First-principles data

PBE run on rhombohedral KH3F4 (space group #167), neutral potassium monovacancy, periodic cell with 32 atoms finished: net spin moment of the cell = 1 μB, largest spin moment on one atom = 0.084 μB